Crystal; System; Functional; Remark; Average bond length for the stretching mode [Å]
α-cristobalite SiO₂(101) slab bearing 4.9 NH₂ per square nanometer of surface; "band of the antisymmetric Si-C stretch of CH3 bonded to Si (mixed with the symmetric Si-N stretch of NH bonded to two Si; the higher in wavenumber of 2 such; one mode per cell) at the reacting site after the step N-H* + SiMe3(NMe2) → N-SiMe3* + HNMe2, 1.6 nm² cell"; PBEsol; "one of several forms of this termination; the product may have lower forms"; 1.875